Calculated properties

Crystal	Space group	Case	Functional	Result
gamma-MgH2	-	-1.6% uniaxial strain along [010]	hybrid DFT (HSE06)	maximum distance from H to its first-shell neighbors 1.980 Å; strain averaged over the two transverse directions 0.340 %
C8H10	#14	at 2 GPa	HSE06+D3	maximum distance from H to its first-shell neighbors 1.092 Å; volumetric strain -12.66 %
C6H8O2	#15	at 8 GPa	r²SCAN+D3(BJ)	maximum distance from H to its first-shell neighbors 1.083 Å; volumetric strain -23.53 %
C36H32O4	#2	at 2 GPa	rVV10	maximum distance from H to its first-shell neighbors 1.098 Å; volumetric strain -9.793 %